[r2SCAN] rhombohedral BiGa(BO3)2 [R-3, #148]: formation enthalpy = -2.2 eV per atom